DFT results

V2NbS6 (P-31m, no. 162)
functional: r2SCAN+D3(BJ)
remark: doubtful: the cell and its end members may not have kept one structure
formation energy referenced to the P-3m1 phases of VS2 and NbS2: -4.243 meV/atom